First-principles data

rev-vdW-DF2 run on NH₂ on Ru(10-15) in the presence of preadsorbed EtCp (1.8 ligands/nm²), slab cell with a surface area of 1.69 nm² (remark: this method missed its lab check on clean surfaces; the clean surface's cell may differ in width) finished: change in adsorption energy from the clean surface (positive if weaker) = 0.15 eV
RPBE//rev-vdW-DF2 run on Rh(EtCp)(cod) adsorbed on Rh(111) precovered with 7.6 O per nm², 1.57 nm² cell, cod: 1,5-cyclooctadiene (remark: the same calculation in rev-vdW-DF2 missed its lab check on clean surfaces; includes a transfer of charge that depends on the cell, and is probably overstated; the layer has a lower arrangement that the search missed; the search may have missed a lower arrangement of the layer; it binds differently on the clean surface) finished: change in adsorption energy from the clean surface (positive if weaker) = -0.27 eV
optB88-vdW//rev-vdW-DF2 run on CH₃CH(CH₃)OH on Mo(110) with 2.9 preadsorbed (CH₃)₃CN per nm², slab cell with a surface area of 1.75 nm² (remark: the same calculation in rev-vdW-DF2 missed its lab check on clean surfaces; the clean surface's cell may differ in width) finished: change in adsorption energy from the clean surface (positive if weaker) = 0.47 eV
rev-vdW-DF2 run on HCOOH coadsorbed with acac on Ir(111) (acac preadsorbed at 1.9 nm⁻²), 1.61 nm² cell, acac: acetylacetonate (remark: this method missed its lab check on clean surfaces; the clean surface's cell may differ in width) finished: change in adsorption energy from the clean surface (positive if weaker) = -0.01 eV